Compound; Space group; System; Theory; Remark; Result
AlIn5P6; P31m; -; PBEsol; -; "harmonic average of the effective mass of holes over crystal directions 0.209 m₀; polycrystalline shear modulus in the Voigt-Reuss-Hill approximation 33.64 GPa; aggregate Young's modulus Y (VRH) 86.93 GPa; elastic stiffness constant C11 118.1 GPa; elastic stiffness constant C12 50.56 GPa"
C2H12Ga2N2; P21/c; at 8 GPa; TM; -; harmonic average of the effective mass of holes over crystal directions 1.459 m₀
Pb5CdSeTe5; P3m1; -; GLLB-SC; -; harmonic average of the effective mass of holes over crystal directions 0.272 m₀
C8O4S2; Pnnm; lattice parameters set to C8O4Se2 values; HLE17; doubtful; harmonic average of the effective mass of holes over crystal directions 2.194 m₀